Within PBEsol, O_N (site 6 of 8) in SnSi5N8 [No. 6] (1 in every 16 substituted) (remark: doubtful: the moment doesn't fit the electron count, so bands are partly filled on this k-mesh) is found to have a total spin magnetic moment of the cell of 0.833 μ_B and a maximum site-projected spin moment of 0.157 μ_B.
Cd2SeS [P-4m2] was studied in PBEsol (remark: doubtful), where its static dielectric constant equals 11.3.